Relaxed structures from a DFT study of H on P's site in InAl3P4 (P-43m)

They can include metastable forms and reference structures, such as a clean host or a free molecule. Learned potentials proposed many of the starting structures, and made any amorphous part.

A periodic cell (Al18HIn6P23, charge +2), relaxed in r2SCAN:
48
Lattice="-5.5794 -5.5794 5.5794 -5.5794 5.5794 5.5794 -5.5794 0 -11.1589" pbc="T T T"
P -7.044 -1.422 -9.665
P -7.072 1.443 -7.031
Al -8.058 -2.475 -5.936
In -5.56 0.048 -5.576
Al -8.39 2.795 -5.589
P -7.029 -1.47 -4.13
P -9.692 1.451 -4.147
H -10.591 -4.012 -4.03
Al -11.28 -2.847 -2.871
Al -8.388 -0.007 -2.809
Al -2.778 -0.009 -2.777
Al -11.119 2.791 -2.845
Al -5.553 2.754 -2.787
P -9.721 -1.555 -1.575
P -7.03 -4.102 -1.483
P -4.133 -1.45 -1.466
P -12.555 1.426 -1.509
P -7.043 1.439 -1.476
P -15.288 -1.347 -1.37
P -9.72 4.098 -1.428
In -11.09 -0.037 -0.055
Al -8.392 -2.792 -0.023
In -5.585 0.009 0.001
Al -8.334 2.764 0.021
P -12.555 -1.496 1.396
P -7.054 -1.457 1.424
P -9.682 1.421 1.427
P -9.675 -4.129 1.457
P -4.156 1.502 1.461
P -7.027 4.147 1.455
Al -5.609 -2.794 2.747
Al -11.111 2.763 2.749
Al -8.353 -0.005 2.785
Al -2.84 0.04 2.774
Al -5.587 2.846 2.828
Al -13.617 -0.327 3.077
P -7.052 -4.075 4.135
P -9.72 -1.439 4.1
P -4.19 -1.425 4.095
P -7.039 1.476 4.12
In -5.663 -5.487 5.646
Al -8.42 -2.755 5.569
In -11.131 0.007 5.59
In -5.617 0.03 5.594
Al -8.363 2.817 5.56
P -7.083 -1.434 7.015
P -9.699 1.489 7.023
Al -8.399 0.024 8.351

A periodic cell (Al18HIn6P23), relaxed in r2SCAN:
48
Lattice="-5.5794 -5.5794 5.5794 -5.5794 5.5794 5.5794 -5.5794 0 -11.1589" pbc="T T T"
Al -8.467 -0.076 -8.265
P -7.153 1.442 -6.999
P -9.732 -1.602 -6.866
In -5.566 0.038 -5.636
Al -8.447 2.842 -5.58
Al -8.169 -2.908 -5.528
In -11.207 -5.106 -5.08
P -6.981 -1.441 -4.133
P -9.724 1.455 -4.123
Al -11.353 -2.997 -2.983
Al -8.393 -0.031 -2.822
Al -2.79 0.009 -2.751
Al -5.581 2.764 -2.799
Al -11.149 2.85 -2.832
P -9.738 -1.635 -1.646
P -9.65 4.262 -1.599
P -6.994 -4.087 -1.471
P -12.53 1.434 -1.511
P -7.065 1.442 -1.471
P -4.133 -1.433 -1.425
P -15.414 -1.227 -1.217
In -11.084 -0.09 -0.123
Al -8.371 2.853 -0.059
Al -8.385 -2.794 -0.036
In -5.608 0.03 0.047
H -14.005 1.327 1.282
P -9.691 -4.129 1.446
P -12.546 -1.491 1.382
P -9.706 1.457 1.377
P -7.066 -1.462 1.466
P -1.511 -1.411 1.501
P -7.057 4.142 1.471
P -4.191 1.48 1.569
Al -13.744 0.081 2.639
Al -8.386 0.025 2.778
Al -11.11 2.808 2.777
Al -5.644 -2.814 2.854
Al -5.609 2.9 2.923
P -9.748 -1.439 4.111
P -7.096 -4.115 4.196
P -7.061 1.46 4.162
Al -8.465 -2.778 5.602
In -11.168 0.007 5.6
In -5.633 -0.029 5.633
Al -8.381 2.817 5.615
P -7.169 -1.429 7.064
P -9.744 1.489 7.065
Al -8.456 0.024 8.442

A periodic cell (Al18HIn6P23, charge -2), relaxed in r2SCAN:
48
Lattice="-5.5794 -5.5794 5.5794 -5.5794 5.5794 5.5794 -5.5794 0 -11.1589" pbc="T T T"
P -7.158 1.426 -7.019
P -9.68 -1.642 -6.945
In -5.597 -0.06 -5.698
Al -8.43 2.85 -5.607
Al -8.357 -3.227 -5.38
In -11.059 -5.024 -5.232
P -7.037 -1.524 -4.197
P -9.721 1.439 -4.176
Al -11.182 -3.157 -2.961
Al -8.371 -0.048 -2.882
Al -2.785 0.017 -2.861
Al -11.151 2.819 -2.847
H -9.841 -4.255 -2.659
P -9.724 -1.571 -1.643
P -9.636 4.191 -1.621
P -6.975 -4.101 -1.497
P -4.09 -1.443 -1.503
P -12.561 1.429 -1.531
P -7.034 1.43 -1.542
P -15.385 -1.278 -1.345
Al -8.369 -2.791 -0.101
In -11.134 -0.099 -0.135
Al -8.379 2.811 -0.124
In -5.573 0.018 -0.039
P -9.703 1.442 1.346
P -9.724 -4.137 1.353
P -7.04 -1.453 1.4
P -12.65 -1.4 1.41
P -1.424 -1.389 1.406
P -7.037 4.112 1.395
P -4.147 1.448 1.487
Al -14 0.394 2.498
Al -11.188 -2.78 2.684
Al -8.374 0.014 2.729
Al -11.126 2.799 2.74
Al -5.599 -2.81 2.773
Al -2.837 -0.109 2.836
Al -5.575 2.862 2.836
P -7.072 -4.132 4.071
P -9.72 -1.469 4.058
P -7.019 1.429 4.105
Al -8.392 -2.807 5.539
In -11.147 0.001 5.53
In -5.583 -0.096 5.568
Al -8.322 2.817 5.562
P -7.067 -1.521 7.037
P -9.687 1.463 6.991
Al -8.374 -0.023 8.36

A periodic cell (Al18HIn6P23, charge -4), relaxed in r2SCAN with forces of up to 0.10 eV/Å left:
48
Lattice="-5.5794 -5.5794 5.5794 -5.5794 5.5794 5.5794 -5.5794 0 -11.1589" pbc="T T T"
Al -8.347 -0.084 -8.356
P -7.036 1.438 -7.075
P -9.649 -1.575 -7.03
In -11.141 -0.157 -5.573
In -5.644 -0.092 -5.644
Al -8.381 2.749 -5.612
In -10.839 -5.153 -5.296
Al -8.595 -3.232 -5.253
H -9.842 -2.593 -4.262
P -12.54 4.151 -4.189
P -12.602 -1.579 -4.092
P -7.052 -1.553 -4.141
P -9.714 1.39 -4.139
Al -10.805 -3.248 -3.011
Al -5.654 2.784 -2.86
Al -13.917 -0.091 -2.776
Al -8.386 -0.099 -2.809
Al -2.791 -0.005 -2.808
Al -11.183 2.751 -2.8
P -9.679 4.148 -1.557
P -9.718 -1.549 -1.474
P -4.101 -1.491 -1.455
P -12.636 1.427 -1.454
P -7.061 1.41 -1.479
P -7.033 -4.151 -1.445
In -11.21 -0.094 -0.054
Al -8.428 2.783 -0.064
Al -8.369 -2.815 -0.012
In -5.582 -0.02 -0.015
P -9.746 -4.172 1.418
P -9.735 1.415 1.427
P -7.051 4.069 1.439
P -7.035 -1.476 1.458
P -12.728 -1.421 1.474
P -4.126 1.415 1.451
Al -14.231 0.459 2.525
Al -5.572 -2.83 2.809
Al -8.388 -0.014 2.779
Al -11.175 2.764 2.802
Al -5.563 2.769 2.822
P -7.039 -4.181 4.106
P -9.731 -1.5 4.095
P -7.022 1.389 4.135
P -4.188 4.134 4.175
Al -8.347 -2.828 5.557
In -11.168 -0.02 5.57
Al -8.313 2.774 5.611
P -9.682 1.407 7.034

A periodic cell (Al18HIn6P23, charge -3, atomic moments summing to 0.4 μB), relaxed in r2SCAN:
48
Lattice="-5.5794 -5.5794 5.5794 -5.5794 5.5794 5.5794 -5.5794 0 -11.1589" pbc="T T T"
Al -8.371 -0.105 -8.342
P -7.048 1.431 -7.086
P -9.663 -1.59 -6.994
P -9.783 4.176 -6.923
In -5.598 -0.068 -5.667
In -11.149 -0.125 -5.582
Al -8.384 2.748 -5.615
Al -8.509 -3.145 -5.257
In -10.919 -5.19 -5.122
H -9.823 -2.65 -4.237
P -7.015 -1.518 -4.157
P -9.715 1.392 -4.137
Al -11.042 -3.06 -3.075
Al -8.377 -0.095 -2.822
Al -2.767 -0.013 -2.779
Al -11.183 2.747 -2.792
Al -5.613 2.75 -2.846
Al -13.966 -0.053 -2.739
P -9.66 4.163 -1.597
P -7.04 -4.159 -1.502
P -9.719 -1.583 -1.524
P -4.104 -1.493 -1.45
P -7.052 1.4 -1.48
P -12.631 1.428 -1.428
In -11.17 -0.108 -0.078
Al -8.407 2.796 -0.077
Al -8.366 -2.837 -0.037
In -5.58 -0.024 0.002
P -9.709 -4.184 1.425
P -12.649 -1.482 1.436
P -7.039 -1.498 1.447
P -9.718 1.414 1.402
P -7.048 4.079 1.44
P -4.134 1.419 1.483
Al -14.079 0.313 2.405
Al -5.588 -2.839 2.827
Al -8.381 -0.022 2.762
Al -11.154 2.768 2.78
Al -5.569 2.798 2.845
P -9.727 -1.499 4.092
P -7.032 1.395 4.128
P -7.018 -4.188 4.166
Al -8.375 -2.83 5.565
In -11.182 -0.023 5.552
Al -8.338 2.756 5.608
P -9.714 1.41 7.035
P -7.003 4.107 7.003
P -7.083 -1.506 7.051

A periodic cell (Al18HIn6P23, charge -1, atomic moments summing to 0.4 μB), relaxed in r2SCAN:
48
Lattice="-5.5794 -5.5794 5.5794 -5.5794 5.5794 5.5794 -5.5794 0 -11.1589" pbc="T T T"
P -6.991 -1.323 -9.723
P -9.728 -1.502 -6.996
P -7.14 1.453 -6.991
Al -8.446 -3.026 -5.56
In -5.633 -0.029 -5.606
Al -8.433 2.84 -5.564
In -10.991 -4.934 -5.143
P -7.103 -1.535 -4.164
P -9.729 1.46 -4.115
Al -11.3 -3.003 -2.955
Al -5.589 -2.779 -2.801
Al -8.405 -0.05 -2.825
Al -2.781 0.012 -2.75
Al -5.579 2.751 -2.792
Al -11.166 2.858 -2.826
Al -13.984 0.02 -2.735
P -9.75 -1.612 -1.602
P -7.071 1.427 -1.469
P -12.559 1.46 -1.499
P -9.666 4.208 -1.528
P -6.992 -4.108 -1.421
P -4.142 -1.438 -1.441
P -15.37 -1.236 -1.248
In -11.133 -0.072 -0.095
Al -8.405 -2.808 -0.024
In -5.598 0.031 0.038
Al -8.376 2.826 -0.031
P -9.72 -4.163 1.449
P -12.551 -1.503 1.429
P -7.088 -1.443 1.446
H -14.061 1.162 1.432
P -9.724 1.457 1.404
P -4.173 1.511 1.523
P -7.042 4.138 1.477
Al -13.795 0.051 2.717
Al -5.64 -2.776 2.815
Al -8.392 0.037 2.787
Al -2.843 -0.024 2.821
Al -5.582 2.901 2.917
P -9.741 -1.436 4.111
P -7.065 -4.102 4.168
P -7.056 1.478 4.155
Al -8.427 -2.768 5.574
In -11.138 0.016 5.623
In -5.604 -0.019 5.597
Al -8.342 2.861 5.621
P -7.118 -1.439 7.043
P -9.705 1.505 7.067

A periodic cell (Al18HIn6P23, charge +1, atomic moments summing to 0.4 μB), relaxed in r2SCAN:
48
Lattice="-5.5794 -5.5794 5.5794 -5.5794 5.5794 5.5794 -5.5794 0 -11.1589" pbc="T T T"
P -7.091 -1.446 -9.626
Al -8.46 -0.056 -8.277
P -7.135 1.417 -6.964
P -9.725 -1.58 -6.887
In -5.546 0.009 -5.598
Al -8.209 -2.892 -5.522
In -11.183 -0.004 -5.548
Al -8.427 2.824 -5.546
In -11.27 -5.426 -5.404
H -8.638 -4.248 -4.276
P -6.994 -1.455 -4.119
P -9.723 1.456 -4.108
Al -8.369 -0.007 -2.819
Al -2.789 0.003 -2.767
Al -11.14 2.829 -2.794
Al -5.577 2.776 -2.788
Al -11.441 -2.731 -2.713
P -9.699 -1.565 -1.57
P -9.657 4.249 -1.578
P -7 -4.086 -1.477
P -12.551 1.434 -1.478
P -7.053 1.453 -1.468
P -4.118 -1.431 -1.428
P -15.343 -1.332 -1.327
In -11.088 -0.047 -0.065
Al -8.358 2.853 -0.053
Al -8.366 -2.808 -0.01
In -5.603 0.02 0.024
P -12.555 -1.473 1.4
P -9.686 1.475 1.397
P -9.692 -4.124 1.457
P -7.056 -1.453 1.459
P -4.174 1.46 1.54
P -7.045 4.151 1.46
Al -13.775 0.072 2.668
Al -5.619 -2.786 2.824
Al -8.374 0.022 2.779
Al -11.103 2.809 2.786
Al -5.615 2.854 2.861
P -9.729 -1.438 4.111
P -7.094 -4.077 4.159
P -7.05 1.46 4.152
Al -8.46 -2.781 5.606
In -11.162 0.006 5.582
Al -8.379 2.805 5.597
P -7.151 -1.403 7.034
P -9.742 1.491 7.05
Al -8.438 0.051 8.412

A periodic cell (Al18HIn6P23, charge +1, atomic moments summing to 0.4 μB), relaxed in r2SCAN with forces of up to 0.10 eV/Å left:
48
Lattice="-5.5794 -5.5794 5.5794 -5.5794 5.5794 5.5794 -5.5794 0 -11.1589" pbc="T T T"
P -7.004 -1.42 -9.706
P -7.108 1.397 -6.992
Al -8.308 -2.831 -5.728
In -5.585 -0.022 -5.567
Al -8.426 2.782 -5.587
In -11.062 -5.314 -5.355
H -9.274 -3.969 -4.968
P -7.053 -1.532 -4.168
P -9.701 1.417 -4.143
Al -11.146 2.765 -2.856
Al -11.378 -2.827 -2.781
Al -8.376 -0.062 -2.839
Al -2.748 -0.037 -2.766
Al -5.554 2.722 -2.803
P -9.724 -1.59 -1.573
P -7.025 -4.134 -1.491
P -4.125 -1.478 -1.472
P -12.553 1.414 -1.543
P -7.045 1.401 -1.491
P -15.315 -1.349 -1.359
P -9.722 4.071 -1.447
In -11.114 -0.044 -0.089
Al -8.396 -2.836 -0.025
In -5.573 -0.012 0
Al -8.335 2.736 0.001
P -12.555 -1.52 1.386
P -7.055 -1.488 1.41
P -9.692 1.398 1.416
P -7.019 4.111 1.442
P -9.674 -4.179 1.452
P -4.138 1.464 1.475
Al -11.129 2.76 2.735
Al -5.606 -2.809 2.758
Al -8.354 -0.03 2.769
Al -2.823 -0.033 2.78
Al -5.573 2.828 2.837
Al -13.652 -0.322 3.031
P -7.011 -4.122 4.15
P -9.712 -1.479 4.089
P -4.151 -1.49 4.094
P -7.031 1.438 4.111
Al -8.405 -2.81 5.554
In -11.121 -0.024 5.578
In -5.581 -0.023 5.559
Al -8.335 2.802 5.556
P -7.09 -1.455 6.991
P -9.695 1.47 7.01
Al -8.398 -0.005 8.358

A periodic cell (Al18HIn6P23, charge +1, atomic moments summing to 0.4 μB), relaxed in r2SCAN:
48
Lattice="-5.5794 -5.5794 5.5794 -5.5794 5.5794 5.5794 -5.5794 0 -11.1589" pbc="T T T"
P -6.973 -1.347 -9.726
P -7.122 1.428 -6.978
Al -8.31 -2.778 -5.778
In -5.615 -0.003 -5.557
Al -8.431 2.79 -5.58
In -10.982 -5.325 -5.45
P -7.105 -1.525 -4.157
P -9.725 1.448 -4.133
H -10.68 -3.922 -3.798
Al -11.167 2.808 -2.852
Al -11.366 -2.791 -2.767
Al -8.412 -0.03 -2.819
Al -2.764 -0.01 -2.758
Al -5.576 2.748 -2.788
P -7.054 -4.109 -1.483
P -9.747 -1.533 -1.53
P -4.144 -1.453 -1.471
P -12.582 1.43 -1.541
P -7.068 1.427 -1.481
P -15.297 -1.383 -1.414
P -9.744 4.109 -1.449
In -11.138 -0.009 -0.06
Al -8.422 -2.806 -0.014
In -5.596 0.002 -0.002
Al -8.358 2.777 0.001
P -12.572 -1.501 1.395
P -7.081 -1.457 1.42
P -9.715 1.442 1.426
P -7.035 4.142 1.444
P -9.699 -4.157 1.465
P -4.158 1.478 1.463
Al -5.629 -2.782 2.755
Al -8.38 0.003 2.777
Al -2.818 0.008 2.774
Al -11.158 2.783 2.75
Al -5.597 2.83 2.815
Al -13.706 -0.26 2.981
P -9.726 -1.455 4.096
P -4.177 -1.455 4.09
P -7.051 1.469 4.116
P -7.015 -4.099 4.16
Al -8.413 -2.782 5.565
In -11.139 0.009 5.576
In -5.608 0.008 5.572
Al -8.336 2.853 5.564
P -7.107 -1.426 7.003
P -9.707 1.511 7.009
Al -8.416 0.017 8.333

A periodic cell (Al18HIn6P23, charge -1, atomic moments summing to 0.3 μB), relaxed in r2SCAN with forces of up to 0.12 eV/Å left:
48
Lattice="-5.5794 -5.5794 5.5794 -5.5794 5.5794 5.5794 -5.5794 0 -11.1589" pbc="T T T"
P -6.852 -1.258 -9.809
P -7.12 1.434 -6.986
Al -8.551 -3.058 -5.687
In -5.681 -0.096 -5.587
Al -8.426 2.835 -5.592
In -10.736 -5.028 -5.47
P -7.187 -1.622 -4.184
P -12.569 -1.544 -4.158
P -9.724 1.441 -4.159
H -9.866 -4.313 -2.892
Al -11.165 2.829 -2.861
Al -11.158 -3.015 -2.804
Al -8.418 -0.061 -2.845
Al -2.778 0.003 -2.833
Al -5.626 2.794 -2.845
P -12.593 1.435 -1.563
P -9.754 -1.525 -1.519
P -4.118 -1.459 -1.509
P -7.062 1.414 -1.52
P -9.723 4.096 -1.454
P -7.031 -4.124 -1.448
In -11.196 -0.032 -0.058
Al -8.408 -2.805 -0.032
In -5.576 0.002 -0.045
Al -8.368 2.762 -0.037
P -9.762 -4.161 1.407
P -7.061 -1.448 1.398
P -9.725 1.434 1.413
P -4.125 1.462 1.423
P -7.023 4.117 1.407
P -12.689 -1.398 1.462
Al -5.601 -2.797 2.712
Al -2.763 -0.013 2.739
Al -8.373 0.007 2.761
Al -14.06 0.102 2.822
Al -11.19 2.769 2.756
Al -5.558 2.828 2.788
P -4.122 -1.492 4.037
P -7.01 -4.14 4.065
P -9.708 -1.475 4.072
P -7.011 1.452 4.097
Al -8.348 -2.817 5.511
In -5.563 -0.054 5.536
In -11.117 0.006 5.549
Al -8.261 2.885 5.55
P -9.636 1.49 6.971
Al -8.336 -0.051 8.295
P -9.729 -1.365 9.712

A periodic cell (Al18HIn6P23, charge -2), relaxed in r2SCAN:
48
Lattice="-5.5794 -5.5794 5.5794 -5.5794 5.5794 5.5794 -5.5794 0 -11.1589" pbc="T T T"
P -6.951 -1.339 -9.744
Al -8.401 -0.079 -8.33
P -9.688 -1.6 -6.98
P -7.157 1.434 -6.985
In -5.632 -0.068 -5.642
Al -8.442 2.85 -5.585
Al -8.437 -3.204 -5.452
In -10.962 -4.922 -5.213
P -7.088 -1.563 -4.177
P -9.725 1.435 -4.152
Al -11.217 -3.135 -2.946
Al -8.395 -0.067 -2.853
Al -5.615 2.787 -2.86
Al -2.779 0.013 -2.83
Al -11.152 2.822 -2.834
H -9.827 -4.318 -2.739
P -9.753 -1.586 -1.608
P -6.989 -4.114 -1.46
P -4.1 -1.453 -1.49
P -12.564 1.438 -1.524
P -7.049 1.415 -1.516
P -9.657 4.158 -1.536
P -15.379 -1.285 -1.336
Al -8.39 -2.8 -0.07
In -11.154 -0.088 -0.106
Al -8.375 2.787 -0.07
In -5.57 0.013 -0.023
P -9.733 -4.15 1.389
P -12.654 -1.411 1.444
P -7.057 -1.447 1.408
P -9.711 1.428 1.383
P -7.031 4.11 1.422
P -4.142 1.456 1.486
Al -14.006 0.254 2.651
Al -5.612 -2.797 2.771
Al -8.374 0.011 2.76
Al -11.149 2.783 2.757
Al -5.564 2.858 2.853
P -7.055 -4.128 4.086
P -9.725 -1.469 4.08
P -7.019 1.438 4.125
Al -8.384 -2.804 5.546
In -5.584 -0.089 5.58
In -11.134 0.006 5.566
Al -8.297 2.845 5.585
P -7.08 -1.501 7.05
P -9.675 1.486 7.009
Al -8.382 -0.016 8.374

A periodic cell (Al18HIn6P23, charge -2), relaxed in r2SCAN with forces of up to 0.22 eV/Å left:
48
Lattice="-5.5794 -5.5794 5.5794 -5.5794 5.5794 5.5794 -5.5794 0 -11.1589" pbc="T T T"
P -6.839 -1.253 -9.825
P -7.142 1.445 -6.985
Al -8.521 -3.003 -5.781
In -5.649 -0.065 -5.602
Al -8.464 2.85 -5.623
In -10.708 -4.579 -5.132
P -7.153 -1.6 -4.213
P -9.71 1.453 -4.157
H -9.418 -4.741 -3.289
Al -11.39 -2.985 -3.001
Al -8.419 -0.082 -2.862
Al -11.164 2.84 -2.886
Al -2.736 0.02 -2.775
Al -5.596 2.764 -2.838
P -9.794 -1.604 -1.624
P -12.541 1.45 -1.58
P -4.106 -1.463 -1.489
P -7.062 1.402 -1.508
P -6.984 -4.139 -1.416
P -9.699 4.021 -1.39
P -15.399 -1.263 -1.302
Al -8.425 -2.804 -0.069
In -11.165 -0.066 -0.109
In -5.553 0.015 -0.021
Al -8.353 2.726 0.027
P -9.716 -4.167 1.42
P -12.624 -1.471 1.429
P -7.086 -1.433 1.386
P -9.732 1.398 1.43
P -4.115 1.504 1.437
P -7.005 4.109 1.458
Al -2.744 -0.008 2.706
Al -11.184 2.776 2.748
Al -5.644 -2.762 2.761
Al -8.375 0.01 2.783
Al -13.876 -0.116 2.939
Al -5.507 2.876 2.867
P -4.138 -1.412 4.012
P -6.985 -4.129 4.145
P -9.737 -1.455 4.086
P -7.029 1.49 4.101
Al -8.364 -2.78 5.51
In -5.587 -0.015 5.547
In -11.09 0.021 5.628
Al -8.257 2.895 5.613
P -7.158 -1.374 6.992
P -9.672 1.546 7.041
Al -8.44 0.011 8.402

A periodic cell (Al18HIn6P23, charge +2), relaxed in r2SCAN with forces of up to 0.11 eV/Å left:
48
Lattice="-5.5794 -5.5794 5.5794 -5.5794 5.5794 5.5794 -5.5794 0 -11.1589" pbc="T T T"
P -7.069 -1.456 -9.624
Al -8.435 -0.024 -8.301
P -7.101 1.42 -6.953
P -9.7 -1.55 -6.915
In -11.149 0.01 -5.567
In -5.546 -0.014 -5.568
Al -8.252 -2.88 -5.514
Al -8.405 2.797 -5.51
H -8.856 -4.243 -4.268
P -7.014 -1.467 -4.101
P -9.723 1.457 -4.095
Al -8.35 0.023 -2.808
Al -2.801 0.017 -2.793
Al -11.13 2.816 -2.768
Al -11.532 -2.468 -2.445
P -9.668 4.237 -1.552
P -7.018 -4.082 -1.48
P -9.658 -1.498 -1.498
P -12.57 1.442 -1.453
P -7.036 1.47 -1.46
P -15.256 -1.438 -1.441
P -4.097 -1.429 -1.434
Al -8.354 -2.812 0.024
In -11.087 0.006 -0.005
In -5.6 0 -0.001
Al -8.35 2.853 -0.041
P -12.569 -1.446 1.419
P -9.67 1.495 1.428
P -9.71 -4.115 1.46
P -7.044 -1.446 1.468
P -4.154 1.43 1.498
P -7.033 4.159 1.458
Al -13.822 0.072 2.693
Al -11.151 -2.78 2.805
Al -5.589 -2.765 2.81
Al -8.362 0.024 2.791
Al -11.104 2.815 2.802
Al -5.607 2.794 2.789
P -7.067 -4.07 4.149
P -9.701 -1.44 4.128
P -7.031 1.464 4.151
In -5.829 5.37 5.388
Al -8.439 -2.793 5.623
In -11.164 0.006 5.564
Al -8.387 2.784 5.595
P -7.103 -1.4 7.029
P -9.748 1.487 7.043
Al -8.41 0.078 8.372

A periodic cell (Al18HIn6P23, charge -2), relaxed in r2SCAN with forces of up to 0.15 eV/Å left:
48
Lattice="-5.5794 -5.5794 5.5794 -5.5794 5.5794 5.5794 -5.5794 0 -11.1589" pbc="T T T"
P -6.881 -1.26 -9.796
P -7.147 1.458 -6.961
Al -8.555 -2.948 -5.788
In -5.655 -0.045 -5.579
Al -8.447 2.848 -5.576
In -10.69 -4.573 -5.117
P -7.164 -1.583 -4.198
P -9.721 1.465 -4.122
Al -11.369 -2.978 -2.948
Al -11.176 2.86 -2.86
Al -5.617 -2.787 -2.813
Al -8.419 -0.068 -2.835
Al -5.55 2.732 -2.799
Al -14.007 0.025 -2.727
Al -2.737 0.017 -2.733
P -9.785 -1.592 -1.593
P -4.13 -1.45 -1.456
P -7.065 1.415 -1.479
P -12.546 1.471 -1.539
P -6.998 -4.131 -1.411
P -9.694 4.097 -1.42
P -15.379 -1.248 -1.257
In -11.16 -0.052 -0.082
Al -8.427 -2.805 -0.043
In -5.572 0.029 0.02
Al -8.36 2.772 0.022
P -9.696 -4.184 1.448
P -12.537 -1.535 1.447
P -7.099 -1.43 1.414
P -9.733 1.436 1.437
P -4.135 1.531 1.464
P -7.013 4.127 1.483
H -14.561 0.752 1.815
Al -2.761 0.025 2.723
Al -5.654 -2.751 2.791
Al -8.382 0.035 2.795
Al -13.792 -0.144 2.887
Al -5.527 2.893 2.907
P -4.16 -1.363 4.014
P -9.73 -1.435 4.107
P -7.047 1.501 4.138
P -7.001 -4.108 4.182
Al -8.377 -2.758 5.543
In -11.108 0.027 5.639
In -5.598 0.002 5.58
Al -8.294 2.894 5.643
P -7.14 -1.384 7.031
P -9.695 1.533 7.072

A periodic cell (Al18HIn6P23, charge -2), relaxed in r2SCAN:
48
Lattice="-5.5794 -5.5794 5.5794 -5.5794 5.5794 5.5794 -5.5794 0 -11.1589" pbc="T T T"
Al -8.394 -0.115 -8.323
P -7.052 1.435 -7.102
P -9.676 -1.599 -6.957
P -9.799 4.215 -6.872
In -5.548 -0.026 -5.686
Al -8.39 2.742 -5.622
Al -8.406 -3.035 -5.243
In -11 -5.275 -4.972
H -9.828 -2.741 -4.246
P -6.959 -1.456 -4.156
P -9.716 1.395 -4.132
Al -11.183 -2.943 -3.117
Al -8.367 -0.083 -2.825
Al -11.187 2.743 -2.784
Al -5.574 2.72 -2.835
Al -14.014 -0.011 -2.713
Al -2.732 -0.024 -2.745
P -7.066 -4.173 -1.567
P -9.722 -1.613 -1.577
P -9.645 4.178 -1.63
P -7.044 1.403 -1.475
P -4.106 -1.493 -1.445
P -12.63 1.433 -1.404
Al -8.362 -2.85 -0.061
In -11.141 -0.122 -0.107
Al -8.391 2.81 -0.084
In -5.581 -0.025 0.018
P -9.658 -4.19 1.44
P -12.573 -1.549 1.389
P -7.044 -1.515 1.443
P -9.715 1.418 1.377
P -7.042 4.085 1.442
P -4.141 1.426 1.507
Al -13.974 0.174 2.311
Al -8.38 -0.025 2.742
Al -5.601 -2.844 2.844
Al -11.139 2.772 2.766
Al -5.574 2.823 2.861
P -9.72 -1.499 4.086
P -7.043 1.405 4.114
P -6.979 -4.199 4.237
In -11.205 -0.031 5.523
Al -8.39 -2.823 5.578
In -5.583 -0.091 5.569
Al -8.368 2.734 5.599
P -7.146 -1.426 7.035
P -9.759 1.411 7.027
P -7.063 4.056 7.042

A periodic cell (Al36HIn12P47, charge +2), relaxed in r2SCAN:
96
Lattice="5.5794 11.1589 5.5794 5.5794 5.5794 -11.1589 -5.5794 11.1589 -5.5794" pbc="T T T"
P 1.424 15.243 -12.568
P 4.112 23.768 -12.622
Al 2.761 19.515 -11.169
In 5.486 5.651 -11.105
In 5.575 11.197 -11.135
Al 2.814 13.911 -11.127
In -0.009 16.767 -11.139
P 4.1 9.716 -9.736
P 1.462 12.593 -9.705
P -1.453 15.277 -9.712
P 4.133 15.283 -9.704
P 1.464 18.191 -9.696
P 4.105 20.855 -9.735
H 6.164 7.144 -9.617
Al 5.473 8.301 -8.453
Al 2.793 11.157 -8.362
Al 8.349 11.155 -8.38
Al 0.046 13.97 -8.402
Al 5.596 13.959 -8.363
Al 2.802 16.737 -8.365
Al 0.011 19.532 -8.368
Al 5.555 19.53 -8.385
Al 2.782 22.309 -8.389
Al 5.583 25.073 -8.383
P 7.02 9.601 -7.144
P -1.406 12.585 -7.076
P 4.139 12.613 -7.053
P 6.999 20.874 -7.053
P 4.11 23.775 -7.055
P 4.098 7.011 -7.042
P 1.457 9.699 -7.045
P 1.468 15.288 -7.025
P 7.042 15.298 -7.026
P 4.113 18.205 -7.037
P 9.695 18.254 -7.03
P 1.458 20.866 -7.038
Al -2.477 14.266 -5.923
Al 2.799 8.381 -5.59
In 5.602 11.116 -5.642
In 0.061 11.176 -5.575
Al 2.824 13.953 -5.588
Al 8.372 13.951 -5.589
In 0.042 16.791 -5.576
In 5.575 16.754 -5.584
Al 2.783 19.535 -5.58
Al 8.318 19.559 -5.589
In 5.555 22.325 -5.584
P 1.471 7.026 -4.159
P -1.392 9.664 -4.164
P 7.038 12.595 -4.161
P 4.151 9.694 -4.145
P 1.507 12.609 -4.128
P -1.443 15.272 -4.12
P 4.13 15.294 -4.129
P 9.704 15.294 -4.087
P 1.458 18.235 -4.077
P 7.026 18.204 -4.122
P 4.108 20.87 -4.12
Al 2.811 5.609 -2.826
Al 0.054 8.326 -2.781
Al 2.826 11.139 -2.795
Al 0.048 13.919 -2.82
Al 5.574 13.928 -2.818
Al 2.787 16.732 -2.79
Al 8.324 16.73 -2.778
Al 5.567 19.535 -2.795
Al 2.768 22.323 -2.807
Al -0.011 19.571 -2.743
Al -2.461 10.804 -2.472
P 1.42 4.176 -1.493
P -1.454 7.033 -1.472
P 4.126 7.042 -1.459
P 1.475 9.699 -1.461
P -1.449 12.622 -1.475
P 4.124 12.615 -1.467
P 1.446 15.276 -1.465
P 7.006 15.267 -1.466
P 4.108 18.205 -1.465
P 1.455 20.95 -1.36
Al 2.812 8.38 0.009
In 0.044 11.146 0.026
In 5.584 11.167 -0.013
Al 2.79 13.945 -0.015
Al 8.366 13.954 -0.021
In -0.01 16.732 -0.012
In 5.563 16.739 -0.017
Al 2.775 19.506 0.006
P 7.042 12.625 1.444
P 4.119 15.282 1.443
P 1.472 7.05 1.458
P 4.139 9.723 1.463
P 1.469 12.631 1.467
P 1.456 18.177 1.451
Al 2.796 11.159 2.797
Al 5.58 13.948 2.751
Al 2.787 16.722 2.787
